clean (001)-oriented monoclinic HfO2 surface, surface Hf atom (bonded to 6 O; 0.8 Å below the adsorbate-free surface's top heavy atom) beside reacted HF (split into F (on Hf) and H (on O)), at a coverage of 0.95/nm²; HSE06 ΔSCF on r2SCAN+rVV10 geometries (remark: its lab check passed, but had no case like this; the surface is metastable, as it has a lower form; its calibration, in a metal, may not carry over; other products may be lower; less sure for a transition metal in a compound); core-level Hf 4f7/2 binding energy (from the vacuum level of the adsorbate-free surface, calibrated to one measured line): 22.20 eV